Simulation summary

| crystal | space group | system | theory | remark | result |
|---|---|---|---|---|---|
| La₂RuLi₃ | R3̄m, No. 166 | - | GGA-PBEsol | - | density of states within about 0.2 eV of the Fermi level 0.674 states/eV per atom; Drude plasma energy (mean over directions) 3.313 eV; Drude plasma energy (in the basal plane) 3.114 eV; Drude plasma energy (along c) 3.679 eV; resistivity times mean free path, ρλ (mean over directions) 19.88 10⁻¹⁶ Ω m²; resistivity times mean free path, ρλ (in the basal plane) 21.14 10⁻¹⁶ Ω m² |
| Pt3S8 | R-3 | - | r2SCAN meta-GGA | - | energy of formation -0.2 eV/atom |
| V3Mo2Ru | P4/mmm | - | r2SCAN meta-GGA | - | resistivity from phonons at 300 K (in the basal plane) 9.645 μΩ cm; resistivity from phonons at 300 K (along c) 13.45 μΩ cm; electron-phonon coupling constant λ 0.430; electrons' mean free path at 300 K 8.817 nm |
| KNbTe₂ | P6₃/mmc, No. 194 | - | GGA-PBEsol | - | mean electron mass 0.69 m_e |
| CdY₂Ag | P4/mmm, No. 123 | -1.2% (001) biaxial strain | HSE06 hybrid DFT | - | lowest optical phonon at the zone centre (negative if imaginary) 76.35 cm⁻¹ |
| IrCu₂Al₃ | P3̄m1, No. 164 | - | mBEEF | - | density of states within about 0.2 eV of the Fermi level 0.252 states/eV per atom |
| La₂ZnNiO₆ | R3̄, No. 148 | - | PET-OMat-S (machine-learned potential) | - | volume 12 Å³/atom |
| In₂Ga₄PAs₅ | Pmm2, No. 25 | - | HSE06 hybrid DFT | without LO-TO splitting | top optical phonon 361 cm-1 |
| ordered AlP₀.₅As₀.₅ | P4̄m2, No. 115 | pressurized to 1 GPa | r2SCAN meta-GGA | - | lattice constant a 3.926 Å; lattice constant c 5.550 Å; density 3.104 g/cm³; mean distance to the nearest neighbour 2.391 Å; shortest distance from P to its first shell of neighbours 2.377 Å; longest distance from P to its first shell of neighbours 2.377 Å |
| Zr₃Co₄Zn | R3̄m, No. 166 | - | GGA-PBEsol | - | energy of formation -0.3 eV/atom |
| Mo₂Ru₂CN | Pm, No. 6 | - | vdW-DF2 | - | volume 13 Å³/atom |
| Pd₅Ag | P4/mmm, No. 123 | - | GGA-PBEsol | - | volume 15 Å³/atom |
| GdScO₂ | R3̄m, No. 166 | - | optB86b-vdW+U | - | volume 17 Å³/atom |
| Si₃C | Imm2, No. 44 | - | r2SCAN meta-GGA | - | lowest optical phonon at the zone centre (negative if imaginary) 75.48 cm⁻¹ |
| CaZn₃SeTe₃ | R3m, No. 160 | -0.8% (0001) biaxial strain | DFT-LDA | - | volume 29 Å³/atom |
| ZrNbV₄ | F4̄3m, No. 216 | - | HSE06 hybrid DFT | - | density of states within about 0.2 eV of the Fermi level 1.523 states/eV per atom |